Computed values

## bare Mo(110), MoOCl4 adsorbed on a full inhibitor layer of (dimethylamino)trimethylsilane (bound by SiMe3(NMe2) → SiC5H14N* + ½ H2; 2.0 per nm²), less one molecule per cell,, 1.54 nm² cell, gas at 10 Pa
transition-state theory on r2SCAN+rVV10 results
remark: not checked against measurements; with estimated vibrations
log10 θ$_{mol}$,eq (fractional, non-reactive) at 400 °C: 0.0

## alpha-silicon nitride (space group P31c), Ga substitutional on Si, 6c Wyckoff site, 4 N neighbors, mean distance 1.73 Å
HSE results
remark: not checked against measurements
ZPL of the conduction-band-to-defect transition (initial charge state 0): 5.36 eV
lattice relaxation energy for electron capture by the 0 charge state: 0.83 eV
⟨ħω⟩ (e⁻ capture, initial q = 0): 87 meV
lower bound on the HR factor for electron capture at charge 0: 9.5
classical electron capture barrier for charge state 0: 6.21 eV
vertical emission energy for radiative electron capture by the 0 state: 4.54 eV

## gas-phase reaction TiCl3(NEtMe) → TiCl3(NHMe) + C2H4
CCSD(T)//PBE0-D3(BJ) results
remark: not checked against measurements
ΔH$_{rxn}$ at 298 K: 93.6 kJ mol⁻¹

## Mg-doped polar orthorhombic ZrO$_2$ (Pca2₁) with Mg on 3.12% of cation sites and charge-compensating vacancies on 1.56% of O sites, single-domain (111) epitaxial film at +1% in-plane biaxial strain, single Zr$_{31}$MgO$_{63}$ SQS, 1 ∥ long axis, 3 ∥ polarization defined relative to the fluorite phase
r²SCAN results
remark: not checked against measurements
piezoelectric coefficient e$_{33}$: -1.26 C/m²
piezoelectric coefficient e$_{31}$: -2.21 C/m²
piezoelectric coefficient e$_{32}$: -1.90 C/m²
piezoelectric coefficient e$_{15}$: -0.35 C/m²
piezoelectric coefficient e$_{24}$: 0.70 C/m²

## aqueous C4H4O6²⁻, singlet, protonated at alcohol O ×2; ligand, in any protonation state: L-tartrate
ωB97M-V/SMD//B3LYP-D4 with 12 explicit outer waters results
average summed intrinsic atomic orbital charge of the outer-sphere waters: -0.60 e

## gaseous SeO2F, name: fluorodioxoselenium
binary-encounter-Bethe (BEB) theory on Hartree-Fock orbitals with an ωB97M-V threshold results
remark: not checked against measurements; its ionization threshold is unsure
Maxwellian-averaged ionization rate coefficient at an electron temperature of 2 eV: 2.9e-17 m³/s
Maxwellian-averaged ionization rate coefficient at an electron temperature of 3 eV: 3.8e-16 m³/s
Maxwellian-averaged ionization rate coefficient at an electron temperature of 5 eV: 3.7e-15 m³/s
Maxwellian-averaged ionization rate coefficient at an electron temperature of 10 eV: 2.7e-14 m³/s

## gas-phase dissociative electron attachment e⁻ + TaCl4(OtBu) → TaCl4⁻ + OtBu
PBE0-D3(BJ)//ωB97X-D3(BJ) results
remark: not checked against measurements; a ground state's spin is unsure
0 K thermochemical limit for the reaction: 2.38 eV

## reaction Mo((CH3)3CNH)((CH3)3CN)(NH2)* + H* → Mo((CH3)3CN)(NH2)* + (CH3)3CNH2* on Mo/N-terminated β-Mo2N(001)
RPBE//rev-vdW-DF2 results
remark: this method puts whole depositions too far uphill; the program warned about an electronic state
energy of reaction with all species adsorbed separately: -0.27 eV

## gas-phase ion-pair formation e⁻ + HNiPr2 → NHiPr⁺ (rearranged) + iPr⁻ + e⁻, parent molecule: diisopropylamine
ωB97M-V//ωB97X-D3(BJ) results
remark: not checked against measurements
0 K thermochemical limit for the reaction: 8.47 eV

## reaction AlH2(Cp)* → AlH(Cp)* + H* on Al-terminated Al3Ti(110)
harmonic transition-state theory on RPBE//rev-vdW-DF2 results
log10(k$_1$/s⁻¹), forward step, T = 200 °C: 9.1
log10(k$_1$/s⁻¹), forward step, T = 300 °C: 10.0
log10(k$_1$/s⁻¹), forward step, T = 400 °C: 10.5
log10 of the reverse rate constant in s⁻¹ at 300 °C, per site at unit coverages: 10.9
log10 of the reactive sticking probability at 300 °C: 0.0

## gas-phase reaction B(iPr)3 → BH(iPr)2 + propene
PBE0-D3(BJ) results
remark: the same calculation in ωB97M-V missed its lab check; the saddle lies below the separated products
one-step enthalpic barrier at 298 K: 127.8 kJ mol⁻¹
S$_{TS}$ − S$_{reactants}$ at 298 K and 1 bar, single step: -17 J/(mol K)

## dissociative electron ionisation of an isolated MoHCl$_3$ molecule into MoCl$_3$⁺, atomic hydrogen and 2 outgoing electrons
CCSD(T)//ωB97X-D3(BJ) results
remark: not checked against measurements
0 K thermochemical limit for the reaction: 11.38 eV